DFT results

Compound  Space group  Case  Method  Free-carrier plasma frequency ωp [eV]
C5 Ti4 W1  No. 87  -  r2SCAN, from the optical spectrum  4.81
CrB-type VB  -  wavelength: 633, thickness: 10  r2SCAN, from the optical spectrum  4.12
Pd7Se4  P21212  -  r2SCAN, from the optical spectrum  2.29
Bi2In2Te5  P-3m1  -  r2SCAN, from the optical spectrum  3.14
Ba1 P2 Pt6  No. 205  -  r2SCAN, from the optical spectrum  2.00
hexagonal Ta₂N  No. 162  -  r2SCAN, from the optical spectrum  4.02
Cr2 Nb1  No. 194  -  r2SCAN, from the optical spectrum  3.07
H4 Ta1 V4  No. 87  -  r2SCAN+rVV10, from the optical spectrum  4.05
Au2 Se2 Te1  No. 12  -  r2SCAN+rVV10, from the optical spectrum  5.41
La1 Pd5  No. 191  wavelength: 633, thickness: 10  PBEsol, from the optical spectrum  4.09
Al1 Ho2 Ni2  No. 71  -  r2SCAN, from the optical spectrum  4.02
Cr1 Te4 V2  No. 8  -  r2SCAN, from the optical spectrum  1.55
N1 Si1 Zr3  No. 63  wavelength: 633, thickness: 10  r2SCAN, from the optical spectrum  3.32
Ca1 Li1 Ni2 P2  No. 164  -  r2SCAN+rVV10, from the optical spectrum  5.25
Ge3 Sc5  No. 193  -  r2SCAN, from the optical spectrum  1.73
Sc4 Si1 Te3  No. 13  -  r2SCAN+rVV10, from the optical spectrum  2.87
Li2AuIn  F-43m  -  r2SCAN, from the optical spectrum  7.57
Bi3GeSe6  R3  -  r2SCAN, from the optical spectrum  1.56
C2 Nb1 Zr1  No. 166  -  r2SCAN, from the optical spectrum  5.69
B2 ScCu  Pm-3m  -  r2SCAN+rVV10, from the optical spectrum  5.60
In2 Se5 Y2  No. 164  -  r2SCAN+rVV10, from the optical spectrum  1.79
Ba1 Mg2 Sn2  No. 129  -  r2SCAN, from the optical spectrum  3.04
Ga2 Ta1  No. 65  -  r2SCAN, from the optical spectrum  4.40
A15 Nb₃Bi  -  -  r2SCAN+rVV10, from the optical spectrum  2.23
Pu1 Rh2 Si2  No. 139  -  r2SCAN, from the optical spectrum  1.84
Au1 Be2  No. 227  wavelength: 633, thickness: 10  r2SCAN, from the optical spectrum  6.22
Au6 Cs3 Tl5  No. 71  -  r2SCAN, from the optical spectrum  3.06
ZrIr  Cmcm  -  r2SCAN, from the optical spectrum  4.27
Co8 Cu1 Zr3  No. 160  wavelength: 633, thickness: 10  r2SCAN, from the optical spectrum  2.56
In3 Se4  No. 166  -  r2SCAN, from the optical spectrum  3.34
Ni1 Sb1 Zn1  No. 216  -  r2SCAN, from the optical spectrum  6.77
Tb5 Tl3  No. 140  -  r2SCAN, from the optical spectrum  1.95